DFT results

BaAgP (space group P6₃/mmc, no. 194) was studied in AFQMC on cohesion (against r2SCAN), where its correction by AFQMC to the cohesive energy equals -0.13 eV per atom.
BeGeN₂ (space group Pna2₁, no. 33) was studied in AFQMC on cohesion (against r2SCAN), where its correction by AFQMC to the cohesive energy equals 0.03 eV per atom.
BaBe₂N₂ (space group I4/mcm, no. 140) was studied in AFQMC on cohesion (against r2SCAN+rVV10), where its correction by AFQMC to the cohesive energy equals -0.24 eV per atom.
Within AFQMC on cohesion (against r2SCAN), KMgP (space group P6₃/mmc, no. 194) is found to have a correction by AFQMC to the cohesive energy of -0.03 eV per atom.
ε-indium(III) sulfide was studied in AFQMC on cohesion (against r2SCAN), where its correction by AFQMC to the cohesive energy equals 0.11 eV per atom.
K₂HgSnS₄ (space group I4̄2m, no. 121) was studied in AFQMC on cohesion (against r2SCAN), where its correction by AFQMC to the cohesive energy equals 0.07 eV per atom.
Within AFQMC on cohesion (against r2SCAN), MgGa₂GeN₄ (space group I4̄2m, no. 121) is found to have a correction by AFQMC to the cohesive energy of 0.08 eV per atom.
Within AFQMC on cohesion (against r2SCAN+rVV10), K₂NaSb (space group Cmcm, no. 63) is found to have a correction by AFQMC to the cohesive energy of -0.07 eV per atom.
Within AFQMC on cohesion (against r2SCAN), Ca2BeN2 (space group C2/m) is found to have a correction by AFQMC to the cohesive energy of -0.20 eV per atom.
Within AFQMC on cohesion (against r2SCAN), NaTl₂ScF₆ (space group Fm3̄m, no. 225) is found to have a correction by AFQMC to the cohesive energy of 0.02 eV per atom.
SrCu₂S₂ (space group P3̄m1, no. 164) was studied in AFQMC on cohesion (against r2SCAN), where its correction by AFQMC to the cohesive energy equals -0.13 eV per atom.
Within AFQMC on cohesion (against r2SCAN+rVV10), alpha-gallium(III) nitride is found to have a correction by AFQMC to the cohesive energy of -0.02 eV per atom.
Within AFQMC on cohesion (against r2SCAN), ilmenite-type potassium metaantimonate is found to have a correction by AFQMC to the cohesive energy of -0.02 eV per atom.
Within AFQMC on cohesion (against r2SCAN+rVV10), Ba₂AgO₂Cl (space group R3̄m, no. 166) is found to have a correction by AFQMC to the cohesive energy of -0.22 eV per atom.
Within AFQMC on cohesion (against r2SCAN), PtSe (space group P4₂/mmc, no. 131) is found to have a correction by AFQMC to the cohesive energy of 0.17 eV per atom.
InAl₂N₃ (space group Cmc2₁, no. 36) was studied in AFQMC on cohesion (against r2SCAN), where its correction by AFQMC to the cohesive energy equals 0.08 eV per atom.
Within AFQMC on cohesion (against r2SCAN), LiSrRhF6 (space group P312) is found to have a correction by AFQMC to the cohesive energy of -0.05 eV per atom.
LiPN2 (space group I-42d) was studied in AFQMC on cohesion (against r2SCAN), where its correction by AFQMC to the cohesive energy equals 0.04 eV per atom.
Within AFQMC on cohesion (against r2SCAN), aluminium arsenate (AlAsO₄) (space group I4₁md, no. 109) is found to have a correction by AFQMC to the cohesive energy of 0.05 eV per atom.
Ba₂NF (space group R3̄m, no. 166) was studied in AFQMC on cohesion (against r2SCAN), where its correction by AFQMC to the cohesive energy equals -0.11 eV per atom.
Sr₃GeN₃ (space group R3̄, no. 148) was studied in AFQMC on cohesion (against r2SCAN), where its correction by AFQMC to the cohesive energy equals -0.04 eV per atom.